Simulation summary

At the PBE+D3(BJ) level, ordered In₀.₅Al₀.₅P₀.₅Sb₀.₅ (space group P3m1) shows a min. optical phonon freq. at Γ (imag. as negative) of 45.79 cm-1.
At the EAM (force field) level, ordered W₀.₅Mo₀.₅ (space group Cmme) ((010) biaxial strain, ε = -1%) shows a min. optical phonon freq. at Γ (imag. as negative) of 104.2 cm-1.
At the PET-OMat-S (machine-learned potential) level, CaHfAu₁₀ (space group P6/mmm) shows a min. optical phonon freq. at Γ (imag. as negative) of -48.37 cm-1.
At the PBE level, hcp elemental lithium (+2% strain along [112̄0], no Poisson relaxation) (remark: doubtful) shows a min. optical phonon freq. at Γ (imag. as negative) of 113.6 cm-1.
At the PBE level, an isolated sheet of WS₂ (tungsten(IV) sulfide) (uniaxial strain εxx = +3%, x ∥ shortest lattice vector) shows a min. optical phonon freq. at Γ (imag. as negative) of 279.9 cm-1.
At the PBE level, Sc₂AlN₃ (space group I4/mmm) (+1% axial strain in the [110] direction) shows a min. optical phonon freq. at Γ (imag. as negative) of -90.14 cm-1.
According to Buckingham (force field), rutile (titanium(IV) oxide) ((001) biaxial strain, ε = +2.25%) has a min. optical phonon freq. at Γ (imag. as negative) of 174.8 cm-1.
According to PBEsol, Ca2Sc2CAs2 (space group P-6m2) (+2.4% uniaxial strain along [0001]) has a min. optical phonon freq. at Γ (imag. as negative) of 75.72 cm-1.
At the PBEsol level, rhombohedral elemental antimony ((0001) biaxial strain, ε∥ = +2.4%, ε⊥ = 0) shows a min. optical phonon freq. at Γ (imag. as negative) of 82.48 cm-1.
At the PBEsol level, SnSi₂O₆ (space group C2) shows a min. optical phonon freq. at Γ (imag. as negative) of 108.9 cm-1.
At the PBE+D4 level, an isolated sheet of GaTe (gallium monotelluride) shows a min. optical phonon freq. at Γ (imag. as negative) of 41.51 cm-1.
According to PET-OMAD-S+D3(BJ) (machine-learned potential), ordered In₀.₅Ga₀.₅Se₀.₇₅Te₀.₂₅ (space group Cm) has a min. optical phonon freq. at Γ (imag. as negative) of 41.06 cm-1.
According to PET-OMat-S (machine-learned potential), ZrSe (space group P63/mmc) has a min. optical phonon freq. at Γ (imag. as negative) of 143.1 cm-1.
According to GFN1-xTB (tight binding), Ga5Al2SbAs6 (space group R3m) has a min. optical phonon freq. at Γ (imag. as negative) of 17.34 cm-1.
At the AM05 level, AgCu2Br3 (space group Cmcm) (remark: doubtful: it relaxed to a cell whose proportions differ from the given one's by over 8%) shows a min. optical phonon freq. at Γ (imag. as negative) of -29.82 cm-1.
At the PBEsol level, GaInAsBi (space group Pmm2) shows a min. optical phonon freq. at Γ (imag. as negative) of 29.68 cm-1.
At the MACE-MPA-0 (machine-learned potential) level, TiBiFe₂O₆ (space group R3) shows a min. optical phonon freq. at Γ (imag. as negative) of 103.7 cm-1.
At the MACE-MPA-0 (machine-learned potential) level, Ba₂RuPbO₆ (space group P4/mmm) shows a min. optical phonon freq. at Γ (imag. as negative) of -66.19 cm-1.
According to PBEsol, wurtzite indium monoantimonide has a min. optical phonon freq. at Γ (imag. as negative) of 27.68 cm-1.
At the rev-vdW-DF2 level, Al₂B₂N₃Sb (space group Pmm2) shows a min. optical phonon freq. at Γ (imag. as negative) of -450.4 cm-1.
According to GFN1-xTB (tight binding), GeBi₂Te₄ (space group R3̄m) (pressurized to 8 GPa) has a min. optical phonon freq. at Γ (imag. as negative) of -140.8 cm-1.
At the PBEsol level, Sn₂Si₅Ge₇ (space group Imm2) (Imm2-ordered, unlike-pair fraction 29%) shows a min. optical phonon freq. at Γ (imag. as negative) of 42.95 cm-1.
According to PBE, CaZn₂N₂ (space group P3̄m1) (fixed SrZn₂N₂ cell) has a min. optical phonon freq. at Γ (imag. as negative) of 107.6 cm-1.
According to PET-MAD-S 1.6+D3(BJ) (machine-learned potential), MgBrI (space group P3m1) (+1.6% axial strain in the [112̄0] direction) has a min. optical phonon freq. at Γ (imag. as negative) of 79.73 cm-1.